{"formula": "4H-SiC", "sg": "P6₃mc, #186", "case": "B_Si-C_Si complex, 4H polytype, charge 0, spin 1/2, on the quasi-cubic site of Si and the quasi-cubic site of Si, about C1 symmetry, nucleus: Si with 4 C at 1.87 to 1.90 Å, 1.9 Å from the atom with the most spin", "xc": "DFT-HSE06", "remark": "the isotropic part lacks core polarization", "²⁹Si a_iso [MHz]": 33.3, "anisotropic HF interaction constant b for ²⁹Si (defined by A∥ = a + 2b) [MHz]": 0.74}